compound; symmetry; theory; energy separation between the two highest valence bands [eV]
Sr8PtSi2O14; C2; r2SCAN; 0.11